At the r²SCAN+D3(BJ) level, CsCl-type SrCd (remark: doubtful: it includes the strain energy of another functional's geometry) shows an enthalpy of formation of -0.35 eV per atom.
In the lab, NiAl (CsCl type, Pm-3m) shows a formation enthalpy of -28.3 kcal/mol (298 K). According to MACE-MPA-0 (machine-learned potential), cubic nickel monoaluminide (NiAl) (space group P2_13) has an enthalpy of formation of -0.63 eV per atom.